Calculated properties

1. cyclo[CH2CH2CHCHCH] adsorbed on Si-terminated C54-TiSi2(111): r2SCAN+rVV10//rev-vdW-DF2 (remark: the same calculation in rev-vdW-DF2 missed its lab check) formation energy referenced to gas-phase CH₄ and H₂ 5.31 eV
2. surface reaction Si₃H₈_ads → SiH₃SiHSiH₃_ads + H_ads on CoSi(100), Co/Si termination: RPBE//rev-vdW-DF2 (remark: an adsorbate has partly split; it probably has a faster way to split; no saddle was found on the path) barrier along the proposed path, relative to the adsorbed reactant 0.31 eV
3. fluorinated wurtzite ZnO (101̄0) surface with an F coverage of 11.9 nm⁻², ligand transfer F* + TiCl4 → Cl* + TiFCl3, which hands Cl to a top Zn atom (originally bonded to 4 F and 1 O), 1.34 nm² surface cell: r2SCAN+rVV10 (remark: a ligand has nearly transferred in the adsorbed state; the saddle covers only part of the step; the surface is metastable, as it has a lower form) difference in zero-point energy between the transition state and the adsorbed state (TS minus adsorbed) -0.04 eV
4. YAl3N4 (Cm), Ti on Al's site, an ordered alloy, on the 2a site with 4 N neighbours at a mean 1.95 Å: DFT-r2SCAN (remark: this charge state isn't settled) minimum Ti–N interatomic distance in charge state 0 1.96 Å, displacement of Ti from the lattice site in charge state 0 0.11 Å
5. the reaction BH3* → BH2* + H* on Mo(110) precovered with 7.1 F per nm², 1.12 nm² cell: optB88-vdW//rev-vdW-DF2 (remark: the same calculation in rev-vdW-DF2 missed its lab check on clean surfaces' barriers; the layer rearranges into a higher form than its reference, and a lower one may exist) reaction barrier measured from the adsorbed reactant 0.34 eV, reverse Ea relative to isolated adsorbed products 0.37 eV, transition-state destabilisation relative to the clean surface, both energies referenced to the gas (positive = less stable) 0.59 eV
6. am-InGaZnO₄, Zn atom (bonded to 4 O at 1.93 to 2.07 Å), pristine, quenched model 4: HSE06 on r2SCAN geometries (remark: such values missed their lab check; a learned potential made the glass) ⁶⁷Zn NMR quadrupolar coupling parameter C_Q 17.7 MHz
7. AlN(101̄0) with coadsorbed OH and H, one on each first-layer Al and N atom, respectively, surface O atom (bonded to Al, and to Hf of the adsorbate; accepting an H bond from N; level with the adsorbate-free surface's top heavy atom) beside the adsorbed product of the step O-H* + Hf(NMe2)4 → O-Hf(NMe2)3* + HNMe2, adsorbed at an areal density of 1.08/nm²: PBEsol ΔSCF on r2SCAN+rVV10 geometries (remark: its lab check passed, but had no case like this; the surface is metastable, as it has a lower form; the product may have lower forms) O 1s XPS binding energy referred to the vacuum level of the surface before adsorption and calibrated to a single measured peak 534.55 eV
8. low quartz (silicon dioxide), Pt replacing Si (PtSi), μ_tot(q = 0) = 2 μB, μ_tot(q = -1) = 1 μB: DFT-HSE06 (remark: such values missed their lab check) relaxation energy in charge state 0, from the equilibrium geometry of charge state -1 1.01 eV, relaxation energy in charge state -1, from the equilibrium geometry of charge state 0 1.02 eV